| compound | symmetry | theory | result |
|---|---|---|---|
| HfZrPd | P4/mmm | r²SCAN | abs. cross section per particle volume (small sphere in water, 400–700 nm) 13 μm²/μm³; abs. cross section per particle volume (small sphere in water, 700–1350 nm) 4.5 μm²/μm³ |
| ScCu₂AgGa₂ | P3̄m1, trigonal | r²SCAN | DOS(EF) 0.45 per eV per atom |
| Sr₃Rh₂Sn₄ | C2/m, monoclinic | r²SCAN | elastic constant C44 27.9 GPa; elastic constant C55 20.6 GPa; elastic constant C66 33.6 GPa; elastic constant C15 5.1 GPa; elastic constant C25 2.5 GPa; elastic constant C35 -8.0 GPa |
| TbHP₄O₁₂ | P2₁/c, monoclinic | r2SCAN shifted to the HSE06 gap | refractive index in the long-wavelength limit 1.58; electronic contribution to the dielectric constant 2.49; refractive index at 589 nm 1.59; long-wavelength refractive-index anisotropy 0.012; birefringence at 589 nm 0.013; Vd 80 |
| Cr₂TiTe₄ | C2/m, monoclinic | r2SCAN+rVV10 | magnitude of CQ(Ti) 14.8 MHz; highest zero-field quadrupole resonance frequency of the Ti nuclei 3.00 MHz |
| NaPbTaO₅ | C2/c, monoclinic | HSE | computed band gap Eg 2.6 eV |
| Mg3PdAl3Sn2 | P-62m | r²SCAN | Re εr at 633 nm wavelength -2.6; imaginary dielectric function ε2(633 nm) 38 |
| HfNbRu₂ | P4/mmm, tetragonal | r²SCAN | Re εr at 633 nm wavelength 13; imaginary dielectric function ε2(633 nm) 23 |
| BaTi₂O₅ | Pnma, orthorhombic | r2SCAN shifted to the HSE06 gap | energy at which direct absorption first reaches 1 per micrometre 4.85 eV; computed optical absorption onset relative to Eg 0.31 eV; energy at which direct absorption first reaches 10 per micrometre 5.24 eV; optical absorption coefficient for vertical transitions at a wavelength of 589 nm 0.00 per μm; photovoltaic efficiency limit of a 0.5 μm film from direct optical transitions 0.0 % |
| Ba2Pt6GeAs | R-3m | r²SCAN | average Bader charge of Ba 1.38 e; average Bader charge of Pt -0.58 e; average Bader charge of Ge 0.61 e; average Bader charge of As 0.12 e |
| ScPd₄Au₅ | P1̄, triclinic | r²SCAN | Sc 3d contribution to N(EF) in states per eV per Sc atom 0.32; Pd 4d contribution to N(EF) in states per eV per Pd atom 0.21; Au 5d contribution to N(EF) in states per eV per Au atom 0.095 |
| Ti₄SnPN₂ | P6̄m2, hexagonal | r²SCAN | computed band gap including spin-orbit coupling 0.00 eV |
| NaSrNb₂O₆F | I4̄m2, tetragonal | r²SCAN | energy separation ΔE to the next valence band 0.04 eV |
| Ba2SnTaO6 | I4/m | r²SCAN | cell volume per atom 15 Å3/atom |
| CsNdO₂ | P6₃/mmc, hexagonal | r²SCAN | average Bader charge of Cs 0.78 e; average Bader charge of Nd 2.12 e; average Bader charge of O -1.45 e |
| InSn₂Sb₃ | I4/mmm, tetragonal | r2SCAN+rVV10 | reflectance at 450 nm 81 %; reflectance at 550 nm 82 %; reflectance at 633 nm 79 %; reflectance at 650 nm 79 % |
| RhAgIn₂ | P4/mmm, tetragonal | r²SCAN | computed band gap Eg 0.0 eV |
| TlBa₄Bi₃O₁₂ | C2/m, monoclinic | r²SCAN | N(EF) with SOC 0.08 per eV per atom |
| Y₃Ir₂PtZn₃ | P6̄2m, hexagonal | r²SCAN | Vzz(Y) -3.13 ×10²¹ V/m²; (Vxx − Vyy)/Vzz at the Y site 0.96; Vzz(Zn) -1.70 ×10²¹ V/m²; (Vxx − Vyy)/Vzz at the Zn site 0.39; magnitude of CQ(Zn) 5.00 MHz; highest zero-field quadrupole resonance frequency of the Zn nuclei 1.46 MHz |
| Li4P2O8·4H2O | P21/c | r²SCAN | electron effective mass along an axis tilted 24 degrees from [101] 5.1 m0; electron effective mass me* along the b direction 11 m0; electron effective mass along an axis tilted 6 degrees from [101̄] 15 m0 |
| Cs₃Ag₂HP₄O₁₄ | P1̄, triclinic | r²SCAN | average Bader volume of Cs 34.5 Å^3; average Bader volume of Ag 18.1 Å^3; average Bader volume of H 1.1 Å^3; average Bader volume of P 3.0 Å^3; average Bader volume of O 16.9 Å^3 |
| CaBiO₂(NO₃) | Imm2, orthorhombic | r2SCAN+rVV10 | hole DOS effective mass 10 m0; 300 K effective density of valence-band states NV 8.2e+20 per cm³; energy separation ΔE to the next valence band 0.13 eV |
| SrMgNiGa | R3m, rhombohedral | r²SCAN | reflectance at 450 nm 49 %; reflectance at 550 nm 56 %; reflectance at 633 nm 48 %; reflectance at 650 nm 49 % |
| MnCr(PO₄)₂ | P1, triclinic | HSE | computed band gap Eg 2.8 eV |